Task: estimate the mBJ result for orthorhombic O₆Si₂Zr [No. 21].
Answer: calculated lowest direct bandgap 6.361 eV

Q: What does hybrid DFT (HSE06) give for an ultrathin sheet of Mg₂SSe₆Si (biaxially strained in plane by -0.75%) (remark: doubtful: the cells may differ in a second way, such as a distortion that only some of them made, so their differences needn't come from the stated change)?
A: The calculated lowest direct bandgap is 1.864 eV.